{"formula": "(101)-oriented alpha-cristobalite SiO2 with a silanol number of 4.9 OH/nm2 (all single silanols)", "case": "reaction O-Si(SiCl3)Cl2* + H2O → O-SiCl2(OH)* + SiHCl3 (co-reactant's ligand exchange; following O-H* + Si2Cl6 → O-Si(SiCl3)Cl2* + HCl; the grafted Si is bonded to one O of the surface; SiCl3 = trichlorosilyl), periodic cell with a 1.63 nm² cross section", "xc": "transition-state theory on HSE06-D3(BJ)//r²SCAN+rVV10", "remark": "r2SCAN+rVV10 missed its lab check on barriers; a higher saddle may lie on the way; other bonds change too", "log10(k_f/s⁻¹) at 300 °C starting from the adsorbed pre-reaction complex": -3.3, "log10(k_f/s⁻¹) at 400 °C starting from the adsorbed pre-reaction complex": -1.0}
{"formula": "Si(111):H", "case": "reaction GeCl2(g) + H* → GeHCl2* (insertion in a surface bond) at a surface Si atom, 1.15 nm² slab cell", "xc": "transition-state theory on rev-vdW-DF2//r²SCAN+rVV10", "remark": "not checked against measurements", "lg(k/s⁻¹), adsorbed state → TS, at 800 °C": 6.7, "lg(k/s⁻¹), adsorbed state → TS, at 1000 °C": 7.5}
{"formula": "β-Si3N4(0001) with 6.0 NH2 and 6.0 NH per nm²", "case": "reaction N-GaMe2* + N2H4 → N-GaMe(NHNH2)* + CH4 (co-reactant's ligand exchange; following N-H* + GaMe3 → N-GaMe2* + CH4; the grafted Ga is bonded to one N and one NH2 of the surface), 1.50 nm² cell", "xc": "transition-state theory on r²SCAN+rVV10", "remark": "this method missed its lab check on barriers", "log10(k_f/s⁻¹) at 100 °C starting from the adsorbed pre-reaction complex": -5.2, "log10(k_f/s⁻¹) at 200 °C starting from the adsorbed pre-reaction complex": -1.3, "log10(k_f/s⁻¹) at 300 °C starting from the adsorbed pre-reaction complex": 1.2, "log10(k_f/s⁻¹) at 400 °C starting from the adsorbed pre-reaction complex": 3.0}
{"formula": "otherwise saturated H/Si(110) surface", "case": "reaction SnH3* + H* → SnH2* + H2(g) (elimination from an adsorbed fragment; the group's H leaves with the other site's H) at two bonded surface atoms (Ge-SnH3 and Ge-H), periodic cell with a 1.25 nm² cross section", "xc": "transition-state theory on HSE06-D3(BJ)//r²SCAN+rVV10 with a ωB97M-V cluster correction", "remark": "not checked against measurements", "log₁₀[k(400 °C)/s⁻¹] for the barrier-crossing step": -0.8, "log₁₀[k(600 °C)/s⁻¹] for the barrier-crossing step": 2.4, "log₁₀[k(800 °C)/s⁻¹] for the barrier-crossing step": 4.4, "log₁₀[k(1000 °C)/s⁻¹] for the barrier-crossing step": 5.8}